DFT results

Task: estimate the r2SCAN result for a substitutional Y impurity at the La site (YLa) in LaTiNO2 (I2_12_12_1) (substitution level 1/6).
Answer: lattice constant a 5.601 Å, lattice constant b 5.610 Å, lattice constant c 7.764 Å, mean distance from the doped site to its 5 nearest neighbours 2.369 Å and change in volume per atom -0.894 %

Task: estimate the r2SCAN result for a substitutional O impurity at the N site (ON) (next to 1 Hf and 5 Zr) in HfZr2N3 (I4/mmm) (substitution level 1/15).
Answer: lattice constant a 3.226 Å, lattice constant c 13.71 Å, mean distance from the doped site to its 6 nearest neighbours 2.342 Å and change in volume per atom 0.029 %